Simulation summary

Task: estimate the r2SCAN+rVV10//rev-vdW-DF2 result for SiH2Cl adsorbed on Si-terminated tetragonal MoSi2(112) precovered with 12.1 O per nm² (1.24 nm² cell) (remark: the same calculation in rev-vdW-DF2 missed its lab check on clean surfaces; the surface itself rearranges; the layer has a lower arrangement that the search missed; may include a further rebuilding of the surface).
Answer: formation energy relative to SiH4(g), HCl(g) and H2(g) -1.10 eV

Task: estimate the ωB97M-V//ωB97X-D3(BJ) result for gaseous GaH3(SMe2) (name: (dimethyl sulfide)trihydridogallium) (remark: not checked against measurements).
Answer: vertical ionization energy 9.86 eV